DFT results

Compound; System; Theory; Remark; Calculated band gap Eg of the undoped host [eV]
Se-site-doped 2H-WSe₂ (P63/mmc) with an atomic ratio F/(Se + F) of 1% (3.2×10²⁰ cm⁻³); bulk layered crystal, periodic array of neutral dopants, at the undoped r2SCAN+rVV10 lattice, site symmetry m, no spin-orbit coupling; TASK on r2SCAN+rVV10 geometries; not checked against measurements; 1.395
P-substituted SnO₂ (P42/mnm, 2.08% of the Sn sublattice, dopant concentration 5.7×10²⁰ cm⁻³); periodic array of neutral dopants, at the undoped r2SCAN lattice, no spin-orbit coupling; TASK on r2SCAN geometries; not checked against measurements; 2.654